First-principles data

| Formula | Symmetry | System | Method | Net spin on all the In atoms [electrons] | Net spin on all the Mg atoms [electrons] | Net spin on all the N atoms [electrons] | Net spin on all the O atoms [electrons] |
|---|---|---|---|---|---|---|---|
| bixbyite In$_2$O$_3$ | Ia$\bar{3}$, cubic | defect pair of a N dopant on an O site and a Mg dopant on an In site, charge state +1, total spin 1/2, In site with CN = 6 (avg. In–O 2.19 Å), point group ≈ C1 | r2SCAN on HSE06 geometries | 0.00 | 0.01 | 0.67 | 0.32 |